Simulation summary

According to r2SCAN, Zr$_{2}$WCo$_{3}$ (space group R$\bar{3}$m, no. 166) has a mean atomic volume of 15 A^3/atom.
According to r2SCAN, HfNiBeB$_{3}$ (space group Amm2, no. 38) has a mean atomic volume of 9 A^3/atom.